Computed values

When interstitial Al in α-GeTe in R3m is calculated with r²SCAN+rVV10 (remark: this charge state isn't settled), the distance between Al and its nearest neighbor Te in the +3 charge state is 2.68 Å and the distance between Al and its nearest neighbor Ge in the +1 charge state is 2.44 Å.
When Al at an interstitial site in alpha-diantimony tritelluride is calculated with HSE06 (remark: this charge state isn't settled), the distance between Al and its nearest neighbor Te in the +3 charge state is 2.56 Å and the distance between Al and its nearest neighbor Te in the +1 charge state is 2.63 Å.
When Al at an interstitial site in trigonal tellurium in P3₁21 is calculated with HSE06, the distance between Al and its nearest neighbor Te in the +3 charge state is 2.60 Å, the distance between Al and its nearest neighbor Te in the +1 charge state is 2.59 Å and the distance between Al and its nearest neighbor Te in the 0 charge state is 2.58 Å.
We ran r²SCAN+rVV10 on Al at an interstitial site in zinc telluride (remark: the guest may have taken a host atom's site; this charge state isn't settled) and found that its distance between Al and its nearest neighbor Te in the +2 charge state is 2.65 Å.